Calculated properties

MS0 run on Hf5ZrP2As2 (space group Amm2) (remark: doubtful: it includes the strain energy of another functional's geometry) finished: ΔH_mix relative to Hf3PAs (Cmcm) and Zr3PAs (Cmcm) = 7.828 meV/atom